Simulation summary

harmonic transition-state theory on RPBE//rev-vdW-DF2 gives the reaction Mo((CH3)3CN)2Cl2* → Mo((CH3)3CN)2Cl* + Cl* on Mo(110) precovered with 2.3 (CH3)3CN per nm² (1.75 nm² cell) (remark: it may split as it lands; the saddle has no imaginary mode on a rigid slab; may be too fast, as any rise to the separated fragments isn't counted; the reactant is unbound in this method, so this means little) a log10 of the forward rate constant in s⁻¹ at 200 °C of 13.0, a log10 of the forward rate constant in s⁻¹ at 300 °C of 13.1 and a log10 of the forward rate constant in s⁻¹ at 400 °C of 13.1. harmonic transition-state theory on rev-vdW-DF2 gives the reaction BH3* → BH2* + H* on Ru(0001) precovered with 3.1 Me-amd per nm² (1.59 nm² cell, Me-amd: N,N'-dimethylacetamidinate) (remark: this method missed its lab check on clean surfaces' barriers) a log10 of the forward rate constant in s⁻¹ at 200 °C of 11.9, a log10 of the forward rate constant in s⁻¹ at 300 °C of 12.1, a log10 of the forward rate constant in s⁻¹ at 400 °C of 12.4 and a lg(k_rev/s⁻¹) at 300 °C, site-normalised, unit coverages of 11.6.